| formula | space group | functional | result |
|---|---|---|---|
| TaNb3C2N2 | P-6m2 | LDA | density of states within about 0.2 eV of the Fermi energy 0.415 states/eV per atom |
| Ca2Rh3Cd | R-3m | r2SCAN+D3(BJ) | density of states within about 0.2 eV of the Fermi energy 0.780 states/eV per atom |
| SrZn2Bi2 | P-3m1 | BEEF-vdW | density of states within about 0.2 eV of the Fermi energy 0.101 states/eV per atom |
| GdGaAl3 | I4mm | LDA+U | density of states within about 0.2 eV of the Fermi energy 0.433 states/eV per atom; spin polarisation of the electronic states near the Fermi level 4.80 %; largest atomic spin magnetic moment 6.940 μ_B |